First-principles data

Calculations on Cu2MgSnS4 (I-42m) with DFT-HSE06 yield a calculated band gap of 1.6 eV. In experiments on it, the band gap is 1.6 eV.

Calculations on KCuSe (No. 194) with HSE06 with spin-orbit coupling yield a calculated band gap of 1.4 eV.

Calculations on Pr2Ir3Al (No. 194) with DFT-r2SCAN (remark: 4f levels left out) yield a calculated band gap of 0.0 eV.

Calculations on SrZrO3 (SZO) (No. 63) with DFT-HSE06 yield a calculated band gap of 5.1 eV.

With DD-RSH-CAM with spin-orbit coupling, we obtain for Ag2CdSiTeSe3 (No. 8) a calculated band gap of 1.5 eV.

Calculations on CaAlSiO4F (No. 15) with DD-RSH-CAM yield a calculated band gap of 9.6 eV.

With HSE06+D3, we obtain for GeSiSe3 (No. 14) a calculated band gap of 2.1 eV.

With r²SCANh, we obtain for KLa20Ag3S32 (No. 82) a calculated band gap of 2.6 eV.

With DD-r²SCANH with spin-orbit coupling, we obtain for ilmenite-type CuVO3 (No. 148) a calculated band gap of 1.0 eV.

With DFT-HSE06, we obtain for TcAlGe (I4mm) a calculated band gap of 1.0 eV.

With GW (G0W0@r²SCAN), we obtain for zinc silicate-IV (start: r²SCAN) a calculated band gap of 5.7 eV. Measurements on Zn2SiO4 (willemite, R-3) find a band gap of 5.4 eV.

Calculations on Ba8Bi16O47S (No. 8) with DFT-r2SCAN yield a calculated band gap of 1.4 eV.

Calculations on KAg7Ta4Nb4O24 (No. 107) with DFT-HSE06 yield a calculated band gap of 2.9 eV.

With HSEsol, we obtain for Cs2CaTe2 (Ibam) a calculated band gap of 3.0 eV.

With r²SCAN+rVV10, we obtain for Ag16Hg7Sn8WSe32 (P1) a calculated band gap of 0.2 eV.

Calculations on CuAl3As2Se2 (No. 115) with DFT-HSE06 yield a calculated band gap of 2.0 eV.

With GW (G0W0@r²SCAN), we obtain for Ag2ZnGeTe2Se2 (No. 1) (start: r²SCAN) a calculated band gap of 1.1 eV.

Calculations on Li4FeNbW2O12 (No. 1) with DFT-HSE06 yield a calculated band gap of 3.7 eV.

Calculations on wurtzite-derived Zn3MoN4 with G0W0 with spin-orbit coupling yield a calculated band gap of 3.3 eV.

With r²SCANh, we obtain for Cu18Sc17TiO36 (No. 164) a calculated band gap of 2.0 eV.

Calculations on Y6ZnGe2S14 (No. 143) with DFT-HSE06 yield a calculated band gap of 3.0 eV.

With an optimally tuned hybrid with spin-orbit coupling, we obtain for triclinic tungsten(VI) oxide (No. 2) a calculated band gap of 3.3 eV. In the lab, it shows a band gap of 2.6 eV (δ (triclinic), before transition to ε phase near -40 C).

With DFT-HSE06, we obtain for Rb2Cd2TeO6 (No. 12) a calculated band gap of 3.3 eV.

Calculations on Y4Ag3In (No. 166) with DFT-r2SCAN yield a calculated band gap of 0.0 eV.